Computed values

We ran HSEsol on F substituting for O (FO) (4-fold site) in ordered Hf0.25Ti0.25Zr0.5O2 (Fmm2, orthorhombic) (1 in 16) and found that its computed largest spacing between adjacent energy levels near the Fermi level is 2.921 eV, its computed HOMO-LUMO energy gap ΔE_HL is 2.011 eV, its net magnetic moment of the simulation cell (spin only) is 1 μB and its maximum local spin moment is 0.875 μB.